Simulation summary

When holes in ordered Cd₀.₂Zn₀.₈Se in No. 119 is calculated with r2SCAN + SOC, the Seebeck coefficient at 300 K (doping 1e+18 per cm³) is 488 μV/K, the Seebeck coefficient at 300 K (doping 1e+19 per cm³) is 298 μV/K, the Seebeck coefficient at 300 K (doping 1e+20 per cm³) is 136 μV/K and the Seebeck coefficient at 300 K (doping 1e+21 per cm³) is 38 μV/K.

When electrons in Mg3SeS2 in Immm is calculated with HSE06 + SOC, the Seebeck coefficient at 300 K (doping 1e+18 per cm³) is -443 μV/K, the Seebeck coefficient at 300 K (doping 1e+19 per cm³) is -250 μV/K, the Seebeck coefficient at 300 K (doping 1e+20 per cm³) is -91 μV/K and the Seebeck coefficient at 300 K (doping 1e+21 per cm³) is -23 μV/K.

When electrons in silver(I) chromate in No. 227 is calculated with HSE06 + SOC, the Seebeck coefficient at 300 K (doping 1e+18 per cm³) is -726 μV/K, the Seebeck coefficient at 300 K (doping 1e+19 per cm³) is -529 μV/K, the Seebeck coefficient at 300 K (doping 1e+20 per cm³) is -334 μV/K and the Seebeck coefficient at 300 K (doping 1e+21 per cm³) is -160 μV/K.

When holes in Cs₃PdH₅ in No. 127 is calculated with HSE06 + SOC, the Seebeck coefficient at 300 K (doping 1e+18 per cm³) is 455 μV/K, the Seebeck coefficient at 300 K (doping 1e+19 per cm³) is 261 μV/K, the Seebeck coefficient at 300 K (doping 1e+20 per cm³) is 98 μV/K and the Seebeck coefficient at 300 K (doping 1e+21 per cm³) is 34 μV/K.

We ran r2SCAN + SOC on holes in CsHS2O6F2 in C2/c (remark: The holes are so heavy that they may hop rather than move in bands, which the calculation assumes) and found that its Seebeck coefficient at 300 K (doping 1e+18 per cm³) is 751 μV/K, its Seebeck coefficient at 300 K (doping 1e+19 per cm³) is 553 μV/K, its Seebeck coefficient at 300 K (doping 1e+20 per cm³) is 354 μV/K and its Seebeck coefficient at 300 K (doping 1e+21 per cm³) is 152 μV/K.

When holes in Zn₂HfO₄ in No. 12 is calculated with HSE06 + SOC, the Seebeck coefficient at 300 K (doping 1e+18 per cm³) is 577 μV/K, the Seebeck coefficient at 300 K (doping 1e+19 per cm³) is 382 μV/K, the Seebeck coefficient at 300 K (doping 1e+20 per cm³) is 213 μV/K and the Seebeck coefficient at 300 K (doping 1e+21 per cm³) is 110 μV/K.

When electrons in PbUO4 in Pbcm is calculated with HSE06 + SOC, the Seebeck coefficient at 300 K (doping 1e+18 per cm³) is -679 μV/K, the Seebeck coefficient at 300 K (doping 1e+19 per cm³) is -481 μV/K, the Seebeck coefficient at 300 K (doping 1e+20 per cm³) is -287 μV/K and the Seebeck coefficient at 300 K (doping 1e+21 per cm³) is -110 μV/K.

We ran r2SCAN + SOC on electrons in HgBeS2 in I-42d and found that its Seebeck coefficient at 300 K (doping 1e+18 per cm³) is -318 μV/K, its Seebeck coefficient at 300 K (doping 1e+19 per cm³) is -140 μV/K and its Seebeck coefficient at 300 K (doping 1e+20 per cm³) is -40 μV/K.

We ran r2SCAN + SOC on electrons in anhydrous sodium sulfate-V and found that its Seebeck coefficient at 300 K (doping 1e+18 per cm³) is -411 μV/K, its Seebeck coefficient at 300 K (doping 1e+19 per cm³) is -220 μV/K and its Seebeck coefficient at 300 K (doping 1e+20 per cm³) is -72 μV/K.

We ran r2SCAN + SOC on electrons in Ag2AuAsS4 in I-4 (remark: The undoped crystal's own electrons and holes change the coefficient by 10 μV/K or more up to 10¹⁸ per cm³ at 600 K and up to 10¹⁹ at 900 K, and the second set's often at heavier doping and lower temperature too. Those values hang on the gap, and on giving electrons and holes the same relaxation time. r2SCAN usually makes a gap too narrow. HSE06 gives these bands a gap of 0.83 eV) and found that its Seebeck coefficient at 300 K (doping 1e+18 per cm³) is -181 μV/K, its Seebeck coefficient at 300 K (doping 1e+19 per cm³) is -67 μV/K and its Seebeck coefficient at 300 K (doping 1e+20 per cm³) is -26 μV/K.

When holes in AgCu₂TaSe₄ in No. 111 is calculated with HSE06 + SOC, the Seebeck coefficient at 300 K (doping 1e+18 per cm³) is 506 μV/K, the Seebeck coefficient at 300 K (doping 1e+19 per cm³) is 315 μV/K, the Seebeck coefficient at 300 K (doping 1e+20 per cm³) is 155 μV/K and the Seebeck coefficient at 300 K (doping 1e+21 per cm³) is 51 μV/K.

When holes in SrAl₂Sb₂ in No. 166 is calculated with HSE06 + SOC, the Seebeck coefficient at 300 K (doping 1e+18 per cm³) is 285 μV/K, the Seebeck coefficient at 300 K (doping 1e+19 per cm³) is 117 μV/K and the Seebeck coefficient at 300 K (doping 1e+20 per cm³) is 36 μV/K.

We ran r2SCAN + SOC on holes in In₂Te₂S in No. 12 and found that its Seebeck coefficient at 300 K (doping 1e+18 per cm³) is 491 μV/K, its Seebeck coefficient at 300 K (doping 1e+19 per cm³) is 297 μV/K, its Seebeck coefficient at 300 K (doping 1e+20 per cm³) is 128 μV/K and its Seebeck coefficient at 300 K (doping 1e+21 per cm³) is 29 μV/K.

When electrons in Mg₂ZrO₄ in No. 12 is calculated with r2SCAN + SOC, the Seebeck coefficient at 300 K (doping 1e+18 per cm³) is -502 μV/K, the Seebeck coefficient at 300 K (doping 1e+19 per cm³) is -307 μV/K, the Seebeck coefficient at 300 K (doping 1e+20 per cm³) is -137 μV/K and the Seebeck coefficient at 300 K (doping 1e+21 per cm³) is -58 μV/K.

When holes in CsMgI3 in P63/mmc is calculated with r2SCAN + SOC, the Seebeck coefficient at 300 K (doping 1e+18 per cm³) is 577 μV/K, the Seebeck coefficient at 300 K (doping 1e+19 per cm³) is 382 μV/K, the Seebeck coefficient at 300 K (doping 1e+20 per cm³) is 206 μV/K and the Seebeck coefficient at 300 K (doping 1e+21 per cm³) is 86 μV/K.

We ran r2SCAN + SOC on electrons in La2Bi4O9 in C2 and found that its Seebeck coefficient at 300 K (doping 1e+18 per cm³) is -628 μV/K, its Seebeck coefficient at 300 K (doping 1e+19 per cm³) is -430 μV/K, its Seebeck coefficient at 300 K (doping 1e+20 per cm³) is -232 μV/K and its Seebeck coefficient at 300 K (doping 1e+21 per cm³) is -63 μV/K.

We ran r2SCAN + SOC on electrons in Zr2Ni2AlBi in I-42d (remark: The undoped crystal's own electrons and holes change the coefficient by 10 μV/K or more up to 10¹⁸ per cm³ at 600 K and up to 10¹⁹ at 900 K, and the second set's often at heavier doping and lower temperature too. Those values hang on the gap, and on giving electrons and holes the same relaxation time. HSE06 gives these bands a gap of 0.68 eV) and found that its Seebeck coefficient at 300 K (doping 1e+18 per cm³) is -549 μV/K, its Seebeck coefficient at 300 K (doping 1e+19 per cm³) is -355 μV/K, its Seebeck coefficient at 300 K (doping 1e+20 per cm³) is -181 μV/K and its Seebeck coefficient at 300 K (doping 1e+21 per cm³) is -50 μV/K.

When electrons in cubic perovskite RbHgF₃ in No. 221 is calculated with r2SCAN + SOC (remark: The undoped crystal's own electrons and holes change the coefficient by 10 μV/K or more up to 10¹⁸ per cm³ at 900 K, and the second set's often at heavier doping and lower temperature too. Those values hang on the gap, and on giving electrons and holes the same relaxation time. r2SCAN usually makes a gap too narrow. HSE06 gives these bands a gap of 2.21 eV), the Seebeck coefficient at 300 K (doping 1e+18 per cm³) is -366 μV/K, the Seebeck coefficient at 300 K (doping 1e+19 per cm³) is -180 μV/K and the Seebeck coefficient at 300 K (doping 1e+20 per cm³) is -52 μV/K.

When electrons in MgSn(SO₄)₂ in No. 12 is calculated with r2SCAN + SOC, the Seebeck coefficient at 300 K (doping 1e+18 per cm³) is -626 μV/K, the Seebeck coefficient at 300 K (doping 1e+19 per cm³) is -428 μV/K, the Seebeck coefficient at 300 K (doping 1e+20 per cm³) is -238 μV/K and the Seebeck coefficient at 300 K (doping 1e+21 per cm³) is -89 μV/K.

When electrons in gallium niobate in No. 30 is calculated with r2SCAN + SOC, the Seebeck coefficient at 300 K (doping 1e+18 per cm³) is -764 μV/K, the Seebeck coefficient at 300 K (doping 1e+19 per cm³) is -566 μV/K, the Seebeck coefficient at 300 K (doping 1e+20 per cm³) is -370 μV/K and the Seebeck coefficient at 300 K (doping 1e+21 per cm³) is -189 μV/K.

When electrons in DyCuGe in No. 186 is calculated with HSE06 hybrid DFT, the Seebeck coefficient at 300 K (doping 1e+18 per cm³) is -18 μV/K, the Seebeck coefficient at 300 K (doping 1e+19 per cm³) is -19 μV/K, the Seebeck coefficient at 300 K (doping 1e+20 per cm³) is -19 μV/K and the Seebeck coefficient at 300 K (doping 1e+21 per cm³) is -16 μV/K.

We ran r2SCAN + SOC on holes in Sr₅Mo₂N₇ in No. 2 (remark: The undoped crystal's own electrons and holes change the coefficient by 10 μV/K or more up to 10¹⁸ per cm³ at 900 K, and the second set's often at heavier doping and lower temperature too. Those values hang on the gap, and on giving electrons and holes the same relaxation time. r2SCAN usually makes a gap too narrow. HSE06 gives these bands a gap of 2.09 eV; The holes are so heavy that they may hop rather than move in bands, which the calculation assumes) and found that its Seebeck coefficient at 300 K (doping 1e+18 per cm³) is 669 μV/K, its Seebeck coefficient at 300 K (doping 1e+19 per cm³) is 470 μV/K, its Seebeck coefficient at 300 K (doping 1e+20 per cm³) is 272 μV/K and its Seebeck coefficient at 300 K (doping 1e+21 per cm³) is 65 μV/K.

When electrons in AgVOF4 in P21/c is calculated with HSE06 + SOC (remark: The electrons are so heavy that they may hop rather than move in bands, which the calculation assumes), the Seebeck coefficient at 300 K (doping 1e+18 per cm³) is -857 μV/K, the Seebeck coefficient at 300 K (doping 1e+19 per cm³) is -659 μV/K, the Seebeck coefficient at 300 K (doping 1e+20 per cm³) is -460 μV/K and the Seebeck coefficient at 300 K (doping 1e+21 per cm³) is -259 μV/K.

When electrons in La₅YN₆ in No. 12 is calculated with HSE06 + SOC, the Seebeck coefficient at 300 K (doping 1e+18 per cm³) is -450 μV/K, the Seebeck coefficient at 300 K (doping 1e+19 per cm³) is -256 μV/K, the Seebeck coefficient at 300 K (doping 1e+20 per cm³) is -96 μV/K and the Seebeck coefficient at 300 K (doping 1e+21 per cm³) is -22 μV/K.

When holes in Ca3HfZr2N6 in C2/m is calculated with HSE06 + SOC, the Seebeck coefficient at 300 K (doping 1e+18 per cm³) is 431 μV/K, the Seebeck coefficient at 300 K (doping 1e+19 per cm³) is 247 μV/K, the Seebeck coefficient at 300 K (doping 1e+20 per cm³) is 107 μV/K and the Seebeck coefficient at 300 K (doping 1e+21 per cm³) is 35 μV/K.

We ran HSE06 + SOC on electrons in ordered Cd₀.₅Zn₀.₅SiAs₂ in No. 82 and found that its Seebeck coefficient at 300 K (doping 1e+18 per cm³) is -233 μV/K, its Seebeck coefficient at 300 K (doping 1e+19 per cm³) is -127 μV/K, its Seebeck coefficient at 300 K (doping 1e+20 per cm³) is -94 μV/K and its Seebeck coefficient at 300 K (doping 1e+21 per cm³) is -43 μV/K.

We ran HSE06 + SOC on holes in BaSb₂Xe₅F₂₂ in No. 69 (remark: The holes are so heavy that they may hop rather than move in bands, which the calculation assumes) and found that its Seebeck coefficient at 300 K (doping 1e+18 per cm³) is 684 μV/K, its Seebeck coefficient at 300 K (doping 1e+19 per cm³) is 486 μV/K, its Seebeck coefficient at 300 K (doping 1e+20 per cm³) is 286 μV/K and its Seebeck coefficient at 300 K (doping 1e+21 per cm³) is 72 μV/K.

When electrons in claudetite II (diarsenic trioxide) is calculated with r2SCAN + SOC, the Seebeck coefficient at 300 K (doping 1e+18 per cm³) is -576 μV/K, the Seebeck coefficient at 300 K (doping 1e+19 per cm³) is -379 μV/K, the Seebeck coefficient at 300 K (doping 1e+20 per cm³) is -195 μV/K and the Seebeck coefficient at 300 K (doping 1e+21 per cm³) is -72 μV/K.

We ran HSE06 + SOC on holes in Mg₂Ga₂Se₅ in No. 164 and found that its Seebeck coefficient at 300 K (doping 1e+18 per cm³) is 460 μV/K, its Seebeck coefficient at 300 K (doping 1e+19 per cm³) is 263 μV/K, its Seebeck coefficient at 300 K (doping 1e+20 per cm³) is 95 μV/K and its Seebeck coefficient at 300 K (doping 1e+21 per cm³) is 61 μV/K.

When holes in indium niobate in No. 13 is calculated with r2SCAN + SOC, the Seebeck coefficient at 300 K (doping 1e+18 per cm³) is 701 μV/K, the Seebeck coefficient at 300 K (doping 1e+19 per cm³) is 504 μV/K, the Seebeck coefficient at 300 K (doping 1e+20 per cm³) is 312 μV/K and the Seebeck coefficient at 300 K (doping 1e+21 per cm³) is 155 μV/K.

When electrons in SrPd₃O₄ in No. 223 is calculated with r2SCAN + SOC (remark: The undoped crystal's own electrons and holes change the coefficient by 10 μV/K or more up to 10²⁰ per cm³ at 300 K, up to 10²¹ at 600 K and up to 10²¹ at 900 K, and the second set's often at heavier doping and lower temperature too. Those values, of which some even have their sign reversed, hang on the overlap, and on giving electrons and holes the same relaxation time. r2SCAN can close a real gap), the Seebeck coefficient at 300 K (doping 1e+18 per cm³) is -12 μV/K, the Seebeck coefficient at 300 K (doping 1e+19 per cm³) is -14 μV/K, the Seebeck coefficient at 300 K (doping 1e+20 per cm³) is -36 μV/K and the Seebeck coefficient at 300 K (doping 1e+21 per cm³) is -55 μV/K.

We ran r2SCAN + SOC on electrons in Sr₂Al₆O₁₁ in No. 58 and found that its Seebeck coefficient at 300 K (doping 1e+18 per cm³) is -389 μV/K, its Seebeck coefficient at 300 K (doping 1e+19 per cm³) is -201 μV/K and its Seebeck coefficient at 300 K (doping 1e+20 per cm³) is -62 μV/K.